DFT results

Calculations on yttrium monotelluride (P4/nmm) with hybrid DFT (HSE06) yield a calculated fundamental gap including spin–orbit effects of 0.00 eV. Measurements on YTe (Fm-3m) find a band gap of 0 eV (a metal, no gap).
With DFT (r2SCAN), we obtain for Ti3Nb3Sb2 (R32) a calculated fundamental gap including spin–orbit effects of 0.00 eV.
With DFT (r2SCAN), we obtain for Sc₅Ni₄Au (P4/mmm) a calculated fundamental gap including spin–orbit effects of 0.00 eV.
With DFT (r2SCAN), we obtain for ScPtP (P2₁/m) a calculated fundamental gap including spin–orbit effects of 0.00 eV.
With DFT (r2SCAN), we obtain for VAuGa (P2₁/m) a calculated fundamental gap including spin–orbit effects of 0.00 eV.
With hybrid DFT (HSE06), we obtain for PtSbSe (P2₁3) a calculated fundamental gap including spin–orbit effects of 0.00 eV.
Calculations on La₃Zr₇Ir₄ (C2/m) with DFT (r2SCAN) yield a calculated fundamental gap including spin–orbit effects of 0.00 eV.
Calculations on MgHf₂Co₂ (P4/mbm) with DFT (r2SCAN) yield a calculated fundamental gap including spin–orbit effects of 0.00 eV.
With DFT (r2SCAN), we obtain for W₂AlGe₃ (P4mm) a calculated fundamental gap including spin–orbit effects of 0.00 eV.
With hybrid DFT (HSE06), we obtain for Ba₂Ag₃Te₄ (Cmce) a calculated fundamental gap including spin–orbit effects of 0.00 eV.
With DFT (r2SCAN), we obtain for Am₂Pd₃AuSi₄ (P4̄m2) a calculated fundamental gap including spin–orbit effects of 0.00 eV.
Calculations on GeTa₂Te₄ (P2₁/c) with r2SCAN+rVV10 yield a calculated fundamental gap including spin–orbit effects of 0.00 eV.
Calculations on La₂Ni₃AuSb₄ (P4̄m2) with DFT (r2SCAN) yield a calculated fundamental gap including spin–orbit effects of 0.00 eV.
With DFT (r2SCAN), we obtain for HfCo4Ir (F-43m) a calculated fundamental gap including spin–orbit effects of 0.00 eV.
Calculations on PuMoN₃ (P2₁/m) with DFT (r2SCAN) yield a calculated fundamental gap including spin–orbit effects of 0.00 eV.
Calculations on Ba2SnBi2 (Immm) with hybrid DFT (HSE06) yield a calculated fundamental gap including spin–orbit effects of 0.00 eV.